- V_O near the a-HfO₂/a-In₂O₃ interface, 4-coordinated site (all Hf) in amorphous HfO₂, 4.1 Å away from interface 1: DFT-HSE06 (remark: one site in one model; shallow levels aren't counted; the defect moves or rebonds away from this site; a lower structure may be missing) charge state stable throughout the band gap of amorphous In₂O₃ 2 e